| Crystal | Symmetry | System | Method | Remark | Result |
|---|---|---|---|---|---|
| Cs2PdI6 | Fm-3m | CB electrons | HSE06 + spin-orbit coupling | - | absolute Seebeck coefficient S(T = 900 K) at doping level N = 1e+18 cm⁻³ -161 μV/K; absolute Seebeck coefficient S(T = 900 K) at doping level N = 1e+19 cm⁻³ -210 μV/K; absolute Seebeck coefficient S(T = 900 K) at doping level N = 1e+20 cm⁻³ -201 μV/K; absolute Seebeck coefficient S(T = 900 K) at doping level N = 1e+21 cm⁻³ -57 μV/K |
| Cu2ZnGeSe4 (CZGSe) | I-4 | CB electrons | HSE06 + spin-orbit coupling | - | absolute Seebeck coefficient S(T = 900 K) at doping level N = 1e+18 cm⁻³ -483 μV/K; absolute Seebeck coefficient S(T = 900 K) at doping level N = 1e+19 cm⁻³ -303 μV/K; absolute Seebeck coefficient S(T = 900 K) at doping level N = 1e+20 cm⁻³ -167 μV/K |
| Ag2CdSiTe2Se2 | C2 | holes | HSE06 + spin-orbit coupling | - | absolute Seebeck coefficient S(T = 900 K) at doping level N = 1e+18 cm⁻³ 702 μV/K; absolute Seebeck coefficient S(T = 900 K) at doping level N = 1e+19 cm⁻³ 508 μV/K; absolute Seebeck coefficient S(T = 900 K) at doping level N = 1e+20 cm⁻³ 316 μV/K; absolute Seebeck coefficient S(T = 900 K) at doping level N = 1e+21 cm⁻³ 142 μV/K |
| Ca2Ge7O16 | P-4b2 | electrons | r2SCAN + spin-orbit coupling | - | absolute Seebeck coefficient S(T = 900 K) at doping level N = 1e+18 cm⁻³ -516 μV/K; absolute Seebeck coefficient S(T = 900 K) at doping level N = 1e+19 cm⁻³ -320 μV/K; absolute Seebeck coefficient S(T = 900 K) at doping level N = 1e+20 cm⁻³ -143 μV/K |
| Ti3O3N2 | Cm | hole carriers | r2SCAN + spin-orbit coupling | - | absolute Seebeck coefficient S(T = 900 K) at doping level N = 1e+18 cm⁻³ 835 μV/K; absolute Seebeck coefficient S(T = 900 K) at doping level N = 1e+19 cm⁻³ 637 μV/K; absolute Seebeck coefficient S(T = 900 K) at doping level N = 1e+20 cm⁻³ 440 μV/K; absolute Seebeck coefficient S(T = 900 K) at doping level N = 1e+21 cm⁻³ 249 μV/K |
| α-antimony tritelluride | - | hole carriers | HSE06 + spin-orbit coupling | - | absolute Seebeck coefficient S(T = 900 K) at doping level N = 1e+18 cm⁻³ 35 μV/K; absolute Seebeck coefficient S(T = 900 K) at doping level N = 1e+19 cm⁻³ 119 μV/K; absolute Seebeck coefficient S(T = 900 K) at doping level N = 1e+20 cm⁻³ 212 μV/K; absolute Seebeck coefficient S(T = 900 K) at doping level N = 1e+21 cm⁻³ 86 μV/K |
| CsNdO2 | P63/mmc | holes | DFT-HSE06 | - | absolute Seebeck coefficient S(T = 900 K) at doping level N = 1e+18 cm⁻³ 910 μV/K; absolute Seebeck coefficient S(T = 900 K) at doping level N = 1e+19 cm⁻³ 712 μV/K; absolute Seebeck coefficient S(T = 900 K) at doping level N = 1e+20 cm⁻³ 514 μV/K; absolute Seebeck coefficient S(T = 900 K) at doping level N = 1e+21 cm⁻³ 318 μV/K |
| ScCu4In | F-43m | electrons | HSE06 + spin-orbit coupling | - | absolute Seebeck coefficient S(T = 900 K) at doping level N = 1e+18 cm⁻³ 33 μV/K; absolute Seebeck coefficient S(T = 900 K) at doping level N = 1e+19 cm⁻³ 31 μV/K; absolute Seebeck coefficient S(T = 900 K) at doping level N = 1e+20 cm⁻³ 13 μV/K; absolute Seebeck coefficient S(T = 900 K) at doping level N = 1e+21 cm⁻³ -50 μV/K |
| BiGaS3 | Ama2 | holes | r2SCAN + spin-orbit coupling | - | absolute Seebeck coefficient S(T = 900 K) at doping level N = 1e+18 cm⁻³ 758 μV/K; absolute Seebeck coefficient S(T = 900 K) at doping level N = 1e+19 cm⁻³ 560 μV/K; absolute Seebeck coefficient S(T = 900 K) at doping level N = 1e+20 cm⁻³ 363 μV/K; absolute Seebeck coefficient S(T = 900 K) at doping level N = 1e+21 cm⁻³ 172 μV/K |
| cubic titanium(IV) pyrophosphate | Pa-3 | hole carriers | HSE06 + spin-orbit coupling | The holes are so heavy that they may hop rather than move in bands, which the calculation assumes | absolute Seebeck coefficient S(T = 900 K) at doping level N = 1e+18 cm⁻³ 869 μV/K; absolute Seebeck coefficient S(T = 900 K) at doping level N = 1e+19 cm⁻³ 671 μV/K; absolute Seebeck coefficient S(T = 900 K) at doping level N = 1e+20 cm⁻³ 472 μV/K; absolute Seebeck coefficient S(T = 900 K) at doping level N = 1e+21 cm⁻³ 274 μV/K |
| Ca2Ga2O5 | Ima2 | CB electrons | r2SCAN + spin-orbit coupling | - | absolute Seebeck coefficient S(T = 900 K) at doping level N = 1e+18 cm⁻³ -496 μV/K; absolute Seebeck coefficient S(T = 900 K) at doping level N = 1e+19 cm⁻³ -301 μV/K; absolute Seebeck coefficient S(T = 900 K) at doping level N = 1e+20 cm⁻³ -127 μV/K |
| Sr3Ga4O9 | P-1 | hole carriers | r2SCAN + spin-orbit coupling | The holes are so heavy that they may hop rather than move in bands, which the calculation assumes | absolute Seebeck coefficient S(T = 900 K) at doping level N = 1e+18 cm⁻³ 833 μV/K; absolute Seebeck coefficient S(T = 900 K) at doping level N = 1e+19 cm⁻³ 635 μV/K; absolute Seebeck coefficient S(T = 900 K) at doping level N = 1e+20 cm⁻³ 437 μV/K; absolute Seebeck coefficient S(T = 900 K) at doping level N = 1e+21 cm⁻³ 242 μV/K |
| La3(TeO6)(BO3) | P6_3 | CB electrons | HSE06 + spin-orbit coupling | - | absolute Seebeck coefficient S(T = 900 K) at doping level N = 1e+18 cm⁻³ -650 μV/K; absolute Seebeck coefficient S(T = 900 K) at doping level N = 1e+19 cm⁻³ -452 μV/K; absolute Seebeck coefficient S(T = 900 K) at doping level N = 1e+20 cm⁻³ -258 μV/K; absolute Seebeck coefficient S(T = 900 K) at doping level N = 1e+21 cm⁻³ -85 μV/K |
| ScIr3B4 | P6_3/m | CB electrons | r2SCAN + spin-orbit coupling | The undoped crystal's own electrons and holes change the coefficient by 10 μV/K or more up to 10²¹ per cm³ at 300 K, up to 10²¹ at 600 K and up to 10²¹ at 900 K, and the second set's often at heavier doping and lower temperature too. Those values, of which some even have their sign reversed, hang on the overlap, and on giving electrons and holes the same relaxation time. r2SCAN can close a real gap. HSE06 gives these bands no gap | absolute Seebeck coefficient S(T = 900 K) at doping level N = 1e+18 cm⁻³ 13 μV/K; absolute Seebeck coefficient S(T = 900 K) at doping level N = 1e+19 cm⁻³ 13 μV/K; absolute Seebeck coefficient S(T = 900 K) at doping level N = 1e+20 cm⁻³ 11 μV/K; absolute Seebeck coefficient S(T = 900 K) at doping level N = 1e+21 cm⁻³ -15 μV/K |
| TlC3H2Se | P-1 | CB electrons | HSE06 + spin-orbit coupling | - | absolute Seebeck coefficient S(T = 900 K) at doping level N = 1e+18 cm⁻³ -672 μV/K; absolute Seebeck coefficient S(T = 900 K) at doping level N = 1e+19 cm⁻³ -474 μV/K; absolute Seebeck coefficient S(T = 900 K) at doping level N = 1e+20 cm⁻³ -286 μV/K; absolute Seebeck coefficient S(T = 900 K) at doping level N = 1e+21 cm⁻³ -124 μV/K |
| Ba2LaTaO6 | P21/c | electrons | r2SCAN + spin-orbit coupling | - | absolute Seebeck coefficient S(T = 900 K) at doping level N = 1e+18 cm⁻³ -745 μV/K; absolute Seebeck coefficient S(T = 900 K) at doping level N = 1e+19 cm⁻³ -547 μV/K; absolute Seebeck coefficient S(T = 900 K) at doping level N = 1e+20 cm⁻³ -351 μV/K; absolute Seebeck coefficient S(T = 900 K) at doping level N = 1e+21 cm⁻³ -169 μV/K |
| GaAlP2S8 | P222 | hole carriers | r2SCAN + spin-orbit coupling | - | absolute Seebeck coefficient S(T = 900 K) at doping level N = 1e+18 cm⁻³ 732 μV/K; absolute Seebeck coefficient S(T = 900 K) at doping level N = 1e+19 cm⁻³ 533 μV/K; absolute Seebeck coefficient S(T = 900 K) at doping level N = 1e+20 cm⁻³ 336 μV/K; absolute Seebeck coefficient S(T = 900 K) at doping level N = 1e+21 cm⁻³ 146 μV/K |
| C12H18BaN8O10 | C2 | electrons | r2SCAN + spin-orbit coupling | The electrons are so heavy that they may hop rather than move in bands, which the calculation assumes | absolute Seebeck coefficient S(T = 900 K) at doping level N = 1e+18 cm⁻³ -777 μV/K; absolute Seebeck coefficient S(T = 900 K) at doping level N = 1e+19 cm⁻³ -578 μV/K; absolute Seebeck coefficient S(T = 900 K) at doping level N = 1e+20 cm⁻³ -379 μV/K; absolute Seebeck coefficient S(T = 900 K) at doping level N = 1e+21 cm⁻³ -173 μV/K |
| K3As | P63/mmc | electrons | r2SCAN + spin-orbit coupling | The undoped crystal's own electrons and holes change the coefficient by 10 μV/K or more up to 10¹⁸ per cm³ at 600 K and up to 10¹⁹ at 900 K, and the second set's often at heavier doping and lower temperature too. Those values hang on the gap, and on giving electrons and holes the same relaxation time. r2SCAN usually makes a gap too narrow. HSE06 gives these bands a gap of 0.71 eV | absolute Seebeck coefficient S(T = 900 K) at doping level N = 1e+18 cm⁻³ -232 μV/K; absolute Seebeck coefficient S(T = 900 K) at doping level N = 1e+19 cm⁻³ -204 μV/K; absolute Seebeck coefficient S(T = 900 K) at doping level N = 1e+20 cm⁻³ -90 μV/K |
| Sr2NH | R-3m | holes | r2SCAN + spin-orbit coupling | The holes are so heavy that they may hop rather than move in bands, which the calculation assumes | absolute Seebeck coefficient S(T = 900 K) at doping level N = 1e+18 cm⁻³ 970 μV/K; absolute Seebeck coefficient S(T = 900 K) at doping level N = 1e+19 cm⁻³ 772 μV/K; absolute Seebeck coefficient S(T = 900 K) at doping level N = 1e+20 cm⁻³ 574 μV/K; absolute Seebeck coefficient S(T = 900 K) at doping level N = 1e+21 cm⁻³ 375 μV/K |
| KHoS2 | R-3m | CB electrons | DFT-HSE06 | - | absolute Seebeck coefficient S(T = 900 K) at doping level N = 1e+18 cm⁻³ -676 μV/K; absolute Seebeck coefficient S(T = 900 K) at doping level N = 1e+19 cm⁻³ -478 μV/K; absolute Seebeck coefficient S(T = 900 K) at doping level N = 1e+20 cm⁻³ -284 μV/K; absolute Seebeck coefficient S(T = 900 K) at doping level N = 1e+21 cm⁻³ -116 μV/K |
| Ba5OSe4 | I4 | CB electrons | r2SCAN + spin-orbit coupling | - | absolute Seebeck coefficient S(T = 900 K) at doping level N = 1e+18 cm⁻³ -662 μV/K; absolute Seebeck coefficient S(T = 900 K) at doping level N = 1e+19 cm⁻³ -464 μV/K; absolute Seebeck coefficient S(T = 900 K) at doping level N = 1e+20 cm⁻³ -270 μV/K; absolute Seebeck coefficient S(T = 900 K) at doping level N = 1e+21 cm⁻³ -102 μV/K |
| CuC2NH2Br | P-1 | CB electrons | r2SCAN + spin-orbit coupling | The undoped crystal's own electrons and holes change the coefficient by 10 μV/K or more up to 10¹⁹ per cm³ at 900 K, and the second set's often at heavier doping and lower temperature too. Those values hang on the gap, and on giving electrons and holes the same relaxation time. r2SCAN usually makes a gap too narrow. HSE06 gives these bands a gap of 2.04 eV | absolute Seebeck coefficient S(T = 900 K) at doping level N = 1e+18 cm⁻³ -198 μV/K; absolute Seebeck coefficient S(T = 900 K) at doping level N = 1e+19 cm⁻³ -501 μV/K; absolute Seebeck coefficient S(T = 900 K) at doping level N = 1e+20 cm⁻³ -363 μV/K; absolute Seebeck coefficient S(T = 900 K) at doping level N = 1e+21 cm⁻³ -161 μV/K |
| quartz-type boron arsenate | P3_121 | CB electrons | HSE06 + spin-orbit coupling | - | absolute Seebeck coefficient S(T = 900 K) at doping level N = 1e+18 cm⁻³ -573 μV/K; absolute Seebeck coefficient S(T = 900 K) at doping level N = 1e+19 cm⁻³ -376 μV/K; absolute Seebeck coefficient S(T = 900 K) at doping level N = 1e+20 cm⁻³ -188 μV/K; absolute Seebeck coefficient S(T = 900 K) at doping level N = 1e+21 cm⁻³ -45 μV/K |
| Ba2Sr2As2O | I4/mmm | CB electrons | r2SCAN + spin-orbit coupling | The undoped crystal's own electrons and holes change the coefficient by 10 μV/K or more up to 10¹⁸ per cm³ at 900 K, and the second set's often at heavier doping and lower temperature too. Those values hang on the gap, and on giving electrons and holes the same relaxation time. r2SCAN usually makes a gap too narrow. HSE06 gives these bands a gap of 1.07 eV | absolute Seebeck coefficient S(T = 900 K) at doping level N = 1e+18 cm⁻³ -460 μV/K; absolute Seebeck coefficient S(T = 900 K) at doping level N = 1e+19 cm⁻³ -308 μV/K; absolute Seebeck coefficient S(T = 900 K) at doping level N = 1e+20 cm⁻³ -137 μV/K |
| Cu3TaSe3S | R3m | electrons | HSE06 + spin-orbit coupling | - | absolute Seebeck coefficient S(T = 900 K) at doping level N = 1e+18 cm⁻³ -742 μV/K; absolute Seebeck coefficient S(T = 900 K) at doping level N = 1e+19 cm⁻³ -544 μV/K; absolute Seebeck coefficient S(T = 900 K) at doping level N = 1e+20 cm⁻³ -345 μV/K; absolute Seebeck coefficient S(T = 900 K) at doping level N = 1e+21 cm⁻³ -149 μV/K |
| monoclinic yttrium oxyhydroxide | - | CB electrons | r2SCAN + spin-orbit coupling | - | absolute Seebeck coefficient S(T = 900 K) at doping level N = 1e+18 cm⁻³ -587 μV/K; absolute Seebeck coefficient S(T = 900 K) at doping level N = 1e+19 cm⁻³ -391 μV/K; absolute Seebeck coefficient S(T = 900 K) at doping level N = 1e+20 cm⁻³ -216 μV/K; absolute Seebeck coefficient S(T = 900 K) at doping level N = 1e+21 cm⁻³ -135 μV/K |
| TmCuSn | P63/mmc | holes | DFT-HSE06 | - | absolute Seebeck coefficient S(T = 900 K) at doping level N = 1e+18 cm⁻³ -7 μV/K; absolute Seebeck coefficient S(T = 900 K) at doping level N = 1e+19 cm⁻³ -7 μV/K; absolute Seebeck coefficient S(T = 900 K) at doping level N = 1e+20 cm⁻³ -7 μV/K; absolute Seebeck coefficient S(T = 900 K) at doping level N = 1e+21 cm⁻³ -7 μV/K |
| GaTaF6 | Fm-3m | electrons | r2SCAN + spin-orbit coupling | The electrons are so heavy that they may hop rather than move in bands, which the calculation assumes | absolute Seebeck coefficient S(T = 900 K) at doping level N = 1e+18 cm⁻³ -839 μV/K; absolute Seebeck coefficient S(T = 900 K) at doping level N = 1e+19 cm⁻³ -641 μV/K; absolute Seebeck coefficient S(T = 900 K) at doping level N = 1e+20 cm⁻³ -442 μV/K; absolute Seebeck coefficient S(T = 900 K) at doping level N = 1e+21 cm⁻³ -240 μV/K |
| ZrMo2O8 (zirconium molybdate) | C2/m | hole carriers | HSE06 + spin-orbit coupling | - | absolute Seebeck coefficient S(T = 900 K) at doping level N = 1e+18 cm⁻³ 816 μV/K; absolute Seebeck coefficient S(T = 900 K) at doping level N = 1e+19 cm⁻³ 617 μV/K; absolute Seebeck coefficient S(T = 900 K) at doping level N = 1e+20 cm⁻³ 419 μV/K; absolute Seebeck coefficient S(T = 900 K) at doping level N = 1e+21 cm⁻³ 226 μV/K |
| Mg3N2 | R-3c | electrons | HSE06 + spin-orbit coupling | - | absolute Seebeck coefficient S(T = 900 K) at doping level N = 1e+18 cm⁻³ -440 μV/K; absolute Seebeck coefficient S(T = 900 K) at doping level N = 1e+19 cm⁻³ -247 μV/K; absolute Seebeck coefficient S(T = 900 K) at doping level N = 1e+20 cm⁻³ -91 μV/K |
| Nowotny–Juza lithium zinc arsenide | - | hole carriers | r2SCAN + spin-orbit coupling | - | absolute Seebeck coefficient S(T = 900 K) at doping level N = 1e+18 cm⁻³ 627 μV/K; absolute Seebeck coefficient S(T = 900 K) at doping level N = 1e+19 cm⁻³ 432 μV/K; absolute Seebeck coefficient S(T = 900 K) at doping level N = 1e+20 cm⁻³ 246 μV/K; absolute Seebeck coefficient S(T = 900 K) at doping level N = 1e+21 cm⁻³ 104 μV/K |